Calculated properties

r2SCAN run on Y3Ag4Si4 in Immm finished: C44 = 66.2 GPa, C55 = 55.3 GPa, C66 = 77.4 GPa